DFT results

| Compound | Symmetry | Functional | Formation energy [eV/atom] | lab value |
|---|---|---|---|---|
| BaEuMgTe3 | Cmcm, no. 63 | r2SCAN+rVV10 | -1.67 | - |
| Sn5SeS4 | C2/m | r2SCAN+rVV10 | -0.43 | - |
| NaSc(SO4)2 | C2/m | r2SCAN | -2.17 | - |
| Y10Si17 | Imm2 | r2SCAN | -0.71 | - |
| rhombohedral alite (C3S) | - | r2SCAN | -3.24 | formation enthalpy -2929 kJ/mol (hatrurite, 298 K) |
| Fe3OF5 | P2_1, no. 4 | r2SCAN+U | -2.35 | - |
| ScPt2Si3 | C2/m, no. 12 | r2SCAN | -0.79 | - |
| LaRhCuGe2 | I-4m2 | r2SCAN | -0.71 | - |
| Ba2Sr5Ca2 | C2/m, no. 12 | r2SCAN | 0.05 | - |
| FeRhAs4 | P2/m, no. 10 | r2SCAN | -0.33 | - |
| CdIrAsO6 | P-31c | r2SCAN | -1.14 | - |
| Mg3NbPd12 | P4/mmm, no. 123 | r2SCAN | -0.48 | - |